Task: estimate the TPSS result for Ge₂H₆O₂S in Cmcm, No. 63 (-1.5% [010] uniaxial strain) (remark: doubtful).
Answer: hole mass (harmonic mean over directions) 1.604 m_e

Q: What does WC give for CoPtO3 in Cmmm?
A: The magnetic moment is 0.38 μB per atom.

Task: estimate the SevenNet-l3i5 (machine-learned potential) result for NaHCl₂ in Pnnm, No. 58 (+4.5% [010] uniaxial strain).
Answer: volume 21.7 Å³ per atom

Q: What does AM05 give for CaCuAs in P6̄m2, No. 187?
A: The density of states within about 0.2 eV of the Fermi level is 0.279 states/eV per atom and the mean Fermi velocity is 4.191 10⁵ m/s.

Task: estimate the DFT-PBEsol result for Li₂InBS₄ in Ama2, No. 40.
Answer: volume 18.5 Å³ per atom

Q: What does DFT-HSE06 give for Al₂SnTe in I4̄2d, No. 122 (same cell size and shape as Al₂SnSe)?
A: The electron effective mass is 0.36 electron masses.

Q: What does DFT-HSE06 give for Cs3MoO3H3 in R3 (+2% uniaxial strain along [1-100], other dimensions held)?
A: The calculated smallest direct gap is 4.115 eV, the energy relative to the unstrained cell is 0.715 meV/atom and the uniaxial stress, positive in tension is 0.746 GPa.

Task: estimate the DFT-HSE06 result for NbW₂Pt₂Al₄ in C222, No. 21 (at 8 GPa).
Answer: volume 14.9 Å³ per atom